First-principles data

Q: What does hybrid DFT (HSE06) give for the (110) surface plane of CuBiSF2 (Cmcm, No. 63) (d_slab = 14.7 Å)?
A: The ionization energy is 6.43 eV.

Q: What does hybrid DFT (HSE06) give for a (10-10) film of KCoCl3 (about 12 Å thick (on the ordered crystal's own axes), with Rb for the outermost K)?
A: The ionization energy is 6.20 eV.

Q: What does optB88-vdW give for the (001) surface of BaAgI3 (C2/m) (5.1 Å film)?
A: The ionization energy is 6.05 eV.

Task: estimate the DFT (PBEsol) result for the (010) surface plane of ZrTi2GeO8 (Cmm2, No. 35) (d_slab = 9.9 Å).
Answer: ionization energy 7.13 eV